First-principles data

Within r2SCAN ΔSCF on r2SCAN+rVV10 geometries, a surface Hf atom (bonded to 5 O and F, and to C of the adsorbate; 3.4 Å below the adsorbate-free surface's top heavy atom) beside intact adsorbed Ru(EtCp)2 on amorphous HfO2 with 6.7 F atoms/nm² (adsorbate coverage of 0.84 per nm²) (remark: its lab check passed, but had no case like this; one small patch, and a learned potential made the glass; the surface is metastable, as it has a lower form; less sure, as electrons probably drifted into a level that the hole pulls down; less sure for a transition metal in a compound) is found to have a core-level Hf 4f7/2 binding-energy shift (relative to the substrate's own line) of 0.57 eV and a final-state (screening) part of the Hf 4f7/2 shift (relative to the substrate's own line) of -0.04 eV.